Q: What does transition-state theory on r2SCAN+rVV10 give for the reaction Mo(PhEt)2 → Mo(PhEt)* + PhEt (Mo(PhEt)2 = bis(ethylbenzene)molybdenum) on methylated amorphous SiO2 as a model for SiOCH, with 2.8 Si–CH3 nm⁻² and 1.4 OH nm⁻² (1.45 nm² surface unit cell, gas-phase pressure of 10 Pa) (remark: this method missed its lab check on sticking probabilities; a higher saddle may lie on the way; a lower path may exist; an approximate top, which may be no true saddle; one patch of a glass that a learned potential made; the saddle covers only part of the step; the saddle may be that of another motion; the slab may have a lower form; with estimated vibrations)?
A: The log10(net TOF / s⁻¹) at 150 °C, without competing reactions is -24.8, the log10(net TOF / s⁻¹) at 250 °C, without competing reactions is -19.8, the log10(net TOF / s⁻¹) at 350 °C, without competing reactions is -16.4 and the log10(net TOF / s⁻¹) at 450 °C, without competing reactions is -14.0.

Task: estimate the transition-state theory on rev-vdW-DF2//r2SCAN+rVV10 result for the reaction Ru(tmm)(CO)3 → C7H5O3Ru* + H* (by C-H scission; Ru(tmm)(CO)3 = tricarbonyl(trimethylenemethane)ruthenium) at a full inhibitor layer of 3-hexyne (bound by hexyne → C6H9* + ½ H2; 3.4 per nm²) on clean cobalt (0001) surface (1.47 nm² surface unit cell, gas-phase pressure of 10 Pa) (remark: not checked against measurements; assumes that the H is carried off; from a constrained structure, not a true saddle; the top may be a constrained point on the way into the layer; with estimated vibrations).
Answer: log10(net TOF / s⁻¹) at 150 °C, without competing reactions -27.1, log10(net TOF / s⁻¹) at 250 °C, without competing reactions -22.4 and log10(net TOF / s⁻¹) at 350 °C, without competing reactions -19.1

Q: What does transition-state theory on r2SCAN+rVV10 give for the reaction Hf(NEtMe)4 → C12H31HfN4* + H* (by C-H scission; Hf(NEtMe)4 = tetrakis(ethylmethylamido)hafnium) at a full inhibitor layer of pyridine (bound by pyridine → C5H4N* + ½ H2; 4.7 per nm²) on bare W(110) (1.48 nm² cell, gas at 10 Pa) (remark: not checked against measurements; an unconfirmed saddle; assumes that the H is carried off; the inhibitors move aside, over an unknown barrier; with estimated vibrations)?
A: The log10(net TOF / s⁻¹) at 150 °C, without competing reactions is -22.3, the log10(net TOF / s⁻¹) at 250 °C, without competing reactions is -19.5 and the log10(net TOF / s⁻¹) at 350 °C, without competing reactions is -17.5.

Q: What does transition-state theory on optB88-vdW//r2SCAN+rVV10 give for the reaction MoOF4 → MoOF3* + F* at a full inhibitor layer of aniline (bound by aniline → C6H6N* + ½ H2; 4.5 per nm²) on pristine (100) surface of TiN (1.78 nm² surface unit cell, gas-phase pressure of 10 Pa) (remark: not checked against measurements; from a constrained structure, not a true saddle; other bonds change too; the adsorbed precursor is ionized, so this holds only at about one per cell; the inhibitors move aside, over an unknown barrier; the top may be a constrained point on the way into the layer; with estimated vibrations)?
A: The log10(net TOF / s⁻¹) at 250 °C, without competing reactions is -5.2, the log10(net TOF / s⁻¹) at 400 °C, without competing reactions is -4.0 and the log10(net TOF / s⁻¹) at 550 °C, without competing reactions is -3.2.

Task: estimate the transition-state theory on r2SCAN+rVV10 result for the reaction MoO2Cl2 → MoO2Cl* + Cl* at a full inhibitor layer of bis(dimethylamino)dimethylsilane (bound by SiMe2(NMe2)2 → SiC6H17N2* + ½ H2; 1.2 per nm²) on bare Pt(111) (1.67 nm² cell, gas at 10 Pa) (remark: not checked against measurements; from a constrained structure, not a true saddle; the product can fall back, so it assumes a further step that takes 1 s; with estimated vibrations).
Answer: log10(net TOF / s⁻¹) at 250 °C, without competing reactions 4.2, log10(net TOF / s⁻¹) at 400 °C, without competing reactions 4.0 and log10(net TOF / s⁻¹) at 550 °C, without competing reactions 1.5

Task: estimate the transition-state theory on optB88-vdW//r2SCAN+rVV10 result for the reaction N-[C2H6ClSi]* + MoO2Cl2 → N-MoOCl2(O[C2H6ClSi])* at a full inhibitor layer of dichlorodimethylsilane (bound by SiMe2Cl2 + H* → SiC2H6Cl* + HCl; 2.6 per nm²) on amorphous Si3N4 surface with 4.3 NH2 nm⁻² and 4.3 NH nm⁻² (1.16 nm² surface unit cell, gas-phase pressure of 10 Pa) (remark: not checked against measurements; an unconfirmed saddle; its edge-sharing tetrahedra may be unusually reactive; one patch of a glass that a learned potential made; the slab has a lower form; with estimated vibrations).
Answer: log10(net TOF / s⁻¹) at 250 °C, without competing reactions -16.0, log10(net TOF / s⁻¹) at 400 °C, without competing reactions -12.9 and log10(net TOF / s⁻¹) at 550 °C, without competing reactions -11.0

Task: estimate the transition-state theory on optB88-vdW//r2SCAN+rVV10 result for the reaction O-H* + Hf(OtBu)4 → O-Hf(OtBu)3* + tBuOH (Hf(OtBu)4 = tetrakis(tert-butoxo)hafnium) on amorphous HfO2 surface bearing 6.7 OH groups per nm² (2.39 nm² surface unit cell, gas-phase pressure of 10 Pa) (remark: r2SCAN+rVV10 missed its lab check on sticking probabilities; includes a surface proton's move; one patch of a glass that a learned potential made).
Answer: log10(net TOF / s⁻¹) at 150 °C, without competing reactions 4.1, log10(net TOF / s⁻¹) at 250 °C, without competing reactions 4.0, log10(net TOF / s⁻¹) at 350 °C, without competing reactions 4.0 and log10(net TOF / s⁻¹) at 450 °C, without competing reactions 4.0

Q: What does transition-state theory on rev-vdW-DF2//r2SCAN+rVV10 give for the reaction RuCp2 → C10H9Ru* + H* (by C-H scission; RuCp2 = bis(cyclopentadienyl)ruthenium) at a full inhibitor layer of acetic acid (bound by AcOH → C2H3O2* + ½ H2; 6.7 per nm²), less one molecule per cell, on clean copper (111) surface (1.48 nm² surface unit cell, gas-phase pressure of 10 Pa) (remark: not checked against measurements; an unconfirmed saddle; assumes that the H is carried off; the inhibitors move aside, over an unknown barrier; with estimated vibrations)?
A: The log10(net TOF / s⁻¹) at 150 °C, without competing reactions is -25.3, the log10(net TOF / s⁻¹) at 250 °C, without competing reactions is -20.4 and the log10(net TOF / s⁻¹) at 350 °C, without competing reactions is -17.1.

Task: estimate the transition-state theory on rev-vdW-DF2//r2SCAN+rVV10 result for the reaction [C5H7O2]* + MoCl5 → Cl* + [C5H7O2]MoCl4* at a full inhibitor layer of acetylacetone (enol) (bound by Hacac + OH* → C5H7O2* + H2O; 2.0 per nm²) on amorphous TiO2 surface bearing 4.1 OH groups per nm² (1.46 nm² surface unit cell, gas-phase pressure of 10 Pa) (remark: not checked against measurements; from a constrained structure, not a true saddle; in the adsorbed product the ligand only bridges to the surface; one patch of a glass that a learned potential made; the constraint may raise the top; the product can fall back, so it assumes a further step that takes 1 s; with estimated vibrations).
Answer: log10(net TOF / s⁻¹) at 250 °C, without competing reactions -6.0, log10(net TOF / s⁻¹) at 400 °C, without competing reactions -7.8 and log10(net TOF / s⁻¹) at 550 °C, without competing reactions -9.0

Task: estimate the transition-state theory on r2SCAN+rVV10 result for the reaction Hf(NO3)4 → HfN4O12* (with its ring open) at a full inhibitor layer of bis(dimethylamino)dimethylsilane (bound by SiMe2(NMe2)2 → SiC6H17N2* + ½ H2; 1.9 per nm²) on clean ruthenium (0001) surface (1.57 nm² surface unit cell, gas-phase pressure of 10 Pa) (remark: not checked against measurements; the inhibitors move aside, over an unknown barrier; with estimated vibrations).
Answer: log10(net TOF / s⁻¹) at 150 °C, without competing reactions 4.1, log10(net TOF / s⁻¹) at 250 °C, without competing reactions 4.0 and log10(net TOF / s⁻¹) at 350 °C, without competing reactions 4.0

Task: estimate the transition-state theory on rev-vdW-DF2//r2SCAN+rVV10 result for the reaction O-H* + Hf(NMe2)4 → O-Hf(NMe2)3* + HNMe2 (Hf(NMe2)4 = tetrakis(dimethylamido)hafnium) at a full inhibitor layer of acetylacetone (enol) (bound by Hacac + OH* → C5H7O2* + H2O; 3.6 per nm²), less one molecule per cell, on amorphous Al2O3 surface bearing 7.2 OH groups per nm² (1.11 nm² surface unit cell, gas-phase pressure of 10 Pa) (remark: not checked against measurements; an unconfirmed saddle; one patch of a glass that a learned potential made; the separated products may be too high; the slab has a lower form; with estimated vibrations).
Answer: log10(net TOF / s⁻¹) at 150 °C, without competing reactions -19.1, log10(net TOF / s⁻¹) at 250 °C, without competing reactions -16.9 and log10(net TOF / s⁻¹) at 350 °C, without competing reactions -15.4

Q: What does transition-state theory on optB88-vdW//r2SCAN+rVV10 give for the reaction EtOH → OEt* + H* (by O-H scission; EtOH = ethanol) on clean C54-TiSi2(001) surface (1.57 nm² surface unit cell, gas-phase pressure of 10 Pa) (remark: r2SCAN+rVV10 missed its lab check on sticking probabilities; assumes that the H is carried off; other bonds change too; the slab has a lower form)?
A: The log10(net TOF / s⁻¹) at 150 °C, without competing reactions is 4.6, the log10(net TOF / s⁻¹) at 250 °C, without competing reactions is 4.5, the log10(net TOF / s⁻¹) at 350 °C, without competing reactions is 4.5 and the log10(net TOF / s⁻¹) at 450 °C, without competing reactions is 4.5.

Task: estimate the transition-state theory on HSE06-D3(BJ)//r2SCAN+rVV10 result for the reaction O-H* + Ru(EtCp)2 → O-Ru(EtCp)* + EtCpH (Ru(EtCp)2 = bis(ethylcyclopentadienyl)ruthenium) at a full inhibitor layer of bis(dimethylamino)dimethylsilane (bound by SiMe2(NMe2)2 + 2 H* → SiC4H13N* + C2H7N; 2.0 per nm²), less one molecule per cell, on amorphous WO3 with an OH density of 4.1 nm⁻², as a model of native W oxide (1.46 nm² surface unit cell, gas-phase pressure of 10 Pa) (remark: not checked against measurements; from a constrained structure, not a true saddle; one patch of a glass that a learned potential made; with estimated vibrations).
Answer: log10(net TOF / s⁻¹) at 150 °C, without competing reactions -12.9, log10(net TOF / s⁻¹) at 250 °C, without competing reactions -10.6 and log10(net TOF / s⁻¹) at 350 °C, without competing reactions -9.1

Q: What does transition-state theory on optB88-vdW//r2SCAN+rVV10 give for the reaction Si2H6 → SiH2(SiH3)* + H* (opening one of the surface's Si-Si bonds) on Si(100)-(2×1), with one Cl on each dimer atom (1.18 nm² cell, gas at 10 Pa) (remark: r2SCAN+rVV10 missed its lab check on sticking probabilities; a higher saddle may lie on the way; a lower, reacted state exists; the product can fall back, so it assumes a further step that takes 1 s; with estimated vibrations)?
A: The log10(net TOF / s⁻¹) at 150 °C, without competing reactions is -21.6, the log10(net TOF / s⁻¹) at 250 °C, without competing reactions is -18.1, the log10(net TOF / s⁻¹) at 350 °C, without competing reactions is -17.2 and the log10(net TOF / s⁻¹) at 450 °C, without competing reactions is -16.5.

Q: What does transition-state theory on r2SCAN+rVV10 give for the reaction MoCl5 → MoCl4* + Cl* at a full inhibitor layer of tris(dimethylamino)(methyl)silane (bound by SiMe(NMe2)3 → SiC5H15N2* + C2H6N*; 1.3 per nm²) on clean molybdenum (110) surface (1.54 nm² surface unit cell, gas-phase pressure of 10 Pa) (remark: not checked against measurements; an upper limit; the adsorbed precursor is ionized, so this holds only at about one per cell; the inhibitors move aside, over an unknown barrier; with estimated vibrations)?
A: The log10(net TOF / s⁻¹) at 250 °C, without competing reactions is 4.1, the log10(net TOF / s⁻¹) at 400 °C, without competing reactions is 4.1 and the log10(net TOF / s⁻¹) at 550 °C, without competing reactions is 3.6.

Q: What does transition-state theory on rev-vdW-DF2//r2SCAN+rVV10 give for the reaction O-H* + Hf(NMe2)4 → O-Hf(NMe2)3* + HNMe2 (Hf(NMe2)4 = tetrakis(dimethylamido)hafnium) at a full inhibitor layer of bis(dimethylamino)dimethylsilane (bound by SiMe2(NMe2)2 + H* → SiC4H12N* + C2H7N; 2.3 per nm²), less one molecule per cell, on hydroxylated monoclinic ZrO2 (-111) surface with a bridging OH density of 4.5 nm⁻² (1.33 nm² surface unit cell, gas-phase pressure of 10 Pa) (remark: not checked against measurements; with estimated vibrations)?
A: The log10(net TOF / s⁻¹) at 150 °C, without competing reactions is 2.9, the log10(net TOF / s⁻¹) at 250 °C, without competing reactions is 0.8 and the log10(net TOF / s⁻¹) at 350 °C, without competing reactions is -0.6.